Calculated properties

| Crystal | System | Method | Remark | Log10 of the uptake rate on W(110) over that on SiO2 (150 °C) | Log10 of the uptake rate on W(110) over that on SiO2 (250 °C) |
|---|---|---|---|---|---|
| bare W(110) versus amorphous SiO2 with 4.1 OH per nm² | initial uptake of tetrakis(ethylmethylamido)hafnium after the inhibitor (dimethylamino)trimethylsilane (100 Pa; a full layer wherever it stays), precursor at 10 Pa | transition-state theory on r2SCAN+rVV10 (no better than guessing on published processes) | this method missed its lab check on sticking probabilities; first steps on ideal surfaces, not a film's selectivity; one patch of a glass that a learned potential made; the slab has a lower form; this approach missed its lab check on selectivity; uptake on SiO2 may be too high; uptake on W(110) may be too high | 9.3 | 7.6 |